Computed values

Within DFT-PBE, monoclinic WO3 [P21/c] (+2% uniaxial strain along [100]) (remark: doubtful) is found to have a mean electron effective mass of 0.36 electron masses. When unstrained WO3 (P21/c) is measured, the electron mass is 0.9 m_e (298 K, approximate value). Within DFT-PBEsol, NaLaHf2O6 [Amm2] (at 4 GPa) is found to have a mean electron effective mass of 0.72 electron masses. Within DFT-PBEsol, Ba₂ZrSnO₆ [P4/mmm, no. 123] (ε_[001] = -1%, uniaxial) is found to have a mean electron effective mass of 0.32 electron masses. CdAl₄O₇ [C2/c, no. 15] (ε_[100] = +1.2%, uniaxial) was studied in DFT-r2SCAN, where its mean electron effective mass equals 0.42 electron masses.